## Ca2Cu2AsSb in P-6m2, +2.4% biaxial strain in the (10-10) plane
r²SCAN results
average volume per atom: 22.4 Å3/atom